Calculated properties

- TlMg5Cd2InSe8 (P2/m, #10): r2SCAN bulk modulus 45 GPa
- Li2TiN2 (P-3m1, #164): r2SCAN density 3.41 g/cm³, energy above competing phases 22 meV/atom, cohesive energy 4.71 eV/atom
- CuAl5Te8 (C2, #5): r2SCAN+rVV10 net moment 0.0 μB/atom
- Ba3Sc4O9 (R-3): r2SCAN net moment 0.0 μB/atom
- (1 0 0)-oriented TaI3Br surface (C2/m, #12): r2SCAN surface energy 0.0 J/m2
- Ti(OH)4 (Fdd2), (311) surface: r2SCAN+U+rVV10 (remark: perhaps lowered by a distortion) surface energy 0.6 J/m2
- K10Cd5OTe9 (C2/m, #12): r2SCAN+rVV10 net moment 0.0 μB/atom
- Re2FeNi12Ir8B6 (Fm-3m), (111) surface: r2SCAN (remark: on the ReB3 side of (111), with the saddle 0.06 eV below the gas) barrier to splitting gaseous H2O in r2SCAN 0.00 eV